Simulation summary

NaAlO2 (sodium aluminum dioxide) in P4/nmm by r²SCAN => calculated band gap Eg 4.2 eV
Pd5ZnSe in P4/mmm by r²SCAN+rVV10 => formation energy from the elements -0.3 eV atom⁻¹